DFT results

| Crystal | Space group | Functional | Remark | ΔE<sub>f</sub> [eV/atom] |
|---|---|---|---|---|
| tetragonal CaTi<sub>2</sub>Ir<sub>3</sub> | No. 123 | r2SCAN+SOC | doubtful: it includes the strain energy of another functional's geometry | -0.80 |